Simulation summary

Compound & Case & Theory & Remark & Result \\
\hline
single N$_{2}$ molecule + free-standing graphene with a 6-atom, single-hexagon pore & - & r²SCAN+rVV10 & r2SCAN+rVV10 missed its lab check on the few such cases measured; a lower path may be missing; the gas bonds to the opening on its way, and may stay there; the molecule can also react with the sheet & saddle-point energy for passage through the sheet, referenced to the gas phase 0.38 eV; ΔE‡ for passage through the sheet from the physisorption well 0.50 eV \\
bare β-Si3N4(10-10) & etch step *NH + HCl(g) → Cl (on 1 Si) + *NH-H (HCl splitting its H-Cl bond; once the site has reacted with 1 HCl), 1.32 nm² cell & r²SCAN+rVV10 & other bonds change too & zero-point energy difference, product minus isolated reactants 0.15 eV \\
hydroxylated bixbyite In$_{2}$O$_{3}$(111) with 3.4×10¹⁴ cm⁻² bridging OH groups & reaction O-SnMe3* + H2O → O-SnMe2(OH)* + CH4 (co-reactant's ligand exchange; following O-H* + SnMe4 → O-SnMe3* + CH4; the grafted Sn is bonded to one O of the surface), 1.78 nm² cell & transition-state theory on RPBE//r²SCAN+rVV10 & r2SCAN+rVV10 missed its lab check on barriers; a higher saddle may lie on the way; the barrier may be largely the molecule's release from another site & log10 of the reaction rate per free site in s⁻¹ from the gas at 1 Torr and 200 °C -16.6; log10 of the reaction rate per free site in s⁻¹ from the gas at 1 Torr and 300 °C -13.6; log10 of the reaction rate per free site in s⁻¹ from the gas at 1 Torr and 400 °C -11.4; log k (base 10, s⁻¹) referenced to the adsorbed state, T = 100 °C -15.0; log k (base 10, s⁻¹) referenced to the adsorbed state, T = 200 °C -9.3; log k (base 10, s⁻¹) referenced to the adsorbed state, T = 300 °C -5.6 \\
4H-SiC & substitutional Mo impurity at the Si site (MoSi), 4H polytype, charge 0, spin 1, on the quasi-cubic site of Si, about C3v symmetry, nucleus: Si with 4 C at 1.87 to 1.90 Å, 3.04 Å from the atom with the most spin, mean of 3 alike & r²SCAN on HSE06 geometries & - & net unpaired spin inside the atomic Voronoi polyhedron 0.018 electrons \\
GeS$_{2}$ (amorphous) & reaction Ge-S + HBr → Ge-Br + H-S of one molecule with one Ge-S bond, at one 2.21 Å bond picked for a low transition state, with the attacked Ge bonded to 4 S, and the leaving S to 2 Ge at an angle of 99° to the bond, with the molecule beside it, before it reacts & r²SCAN+rVV10 & a learned potential made the glass & d(Ge–S) between the attacked and leaving atoms 2.21 Å; Ge···Br separation of the attacked centre and the guest molecule's Br 3.84 Å; internuclear distance r from the transferred H to the Br of the attacking molecule 1.47 Å; leaving S–transferred H separation 4.99 Å \\
amorphous SiO$_{2}$ surface with 4.1 OH nm⁻² & etch step (*O)3Si(OH) + HF(g) + NH3(g) → (*O)2SiF(OH) + *OH + NH3(g) (HF breaking the Si-O back bond, with NH3 as the proton's relay), at a site where one Si atom starts bonded to O at 1.59, O at 1.61, O at 1.64, O at 1.65 Å, 1.45 nm² cell & ωB97M-V//r²SCAN+rVV10 & r2SCAN+rVV10 missed its lab check on barriers; one patch of a glass that a learned potential made; one site of one small amorphous model; the surface is metastable, as it has a lower form & reaction barrier with respect to the adsorbed reactant 0.77 eV; transition-state energy relative to the separated reactants -0.85 eV; reverse activation energy from the adsorbed products 1.25 eV; highest overall barrier between any state and a later state, with the desorption step counted 0.81 eV \\
aqueous oxidation of the Si-Si bond of Si(OH)3-SiH2CH3 (a cluster model of carbon-doped silicon) by H2O2 & 3 further explicit waters, etchant at 1 mol/L, multistep oxidation & PBE0-D3(BJ)/SMD//B3LYP-D4 & this method missed its lab check; the change with temperature is unreliable & log10(k$_{Eyring}$/s⁻¹) per bond at 80 °C with 1 mol/L etchant -2.2 \\
bare zinc-blende ZnS(110) & surface Zn atom (bonded to 2 S, and to O of the adsorbate; 0.4 Å below the adsorbate-free surface's top heavy atom; one of 2 alike) beside reacted O3 (split into 3 × O (on S and Zn)), coverage 0.82 per nm² & HSE06 ΔSCF on r²SCAN+rVV10 geometries & its lab check passed, but had no case like this; its calibration, in a metal, may not carry over; other products may be lower & binding energy E$_{b}$ of the zinc 2p3/2 level with respect to the vacuum level of the surface without adsorbates (calibrated to one measured line) 1027.42 eV \\
GaSb (F-43m) with Be on 3.12% of the Ga sites (5.5×10²⁰ cm⁻³) & periodic array of neutral dopants, at the undoped r2SCAN+rVV10 lattice & r2SCAN & not checked against measurements & Δ(E$_{V}$ − E$_{F}$) due to SOC for the undoped host with rigid bands at the same hole concentration p 0.173 eV \\
the aqueous equilibrium [Ti(H2O)6]³⁺ + H3SiO4⁻ ⇌ [Ti(H3SiO4)(H2O)5]²⁺ + H2O & ligand, in any protonation state: silicate & r²SCAN-D4/SMD//B3LYP-D4 with 12 explicit outer waters & the same calculation in ωB97M-V/SMD missed its lab check; the method's mean absolute error on like measurements is 2.9 log units & lg K for complex formation at 25 °C 7.9 \\
vacant O site with 2 neighboring Hf exchanged for 2 La near the boundary between an amorphous HfO$_{2}$ film and the underlying amorphous SiO$_{2}$ & 5.5 Å into the amorphous HfO2 from interface 1 & HSE06 & one site in one model & total spin magnetic moment (q = -1) 1 μ_B; largest local magnetic moment by Hirshfeld analysis, on Hf, charge state -1 0.23 μ_B \\
aqueous cleavage of the Si-N bond of Si(SiH3)2(NH2)-NHSiH3 (a cluster model of silicon-rich nitride) by water & 3 further explicit waters, in pure water, associative path & LC-ωPBE-D3(BJ)/SMD//B3LYP-D4 & this method missed its lab check & G(product complex) − G(separated reactants) at 25 °C -24.7 kJ mol⁻¹ \\